First-principles data

Calculations on a C atom (in C3H8ClOSi; bonded to 2 H, C and Si) of the adsorbed product of the step O-Si(nPr)Cl2* + H2O → O-Si(nPr)Cl(OH)* + HCl (earlier: Si(nPr)Cl3 binds at O-H and loses Cl as HCl) on α-cristobalite SiO2(101) surface with 4.9 single silanol groups per nm² (surface coverage 0.61 nm⁻²) with HSE06 ΔSCF on r2SCAN+rVV10 geometries (remark: its lab check passed, but had no case like this; the product may have lower forms) yield a C 1s core ionization energy (relative to the vacuum level of the surface with no adsorbate, calibrated using one experimental peak) of 290.00 eV.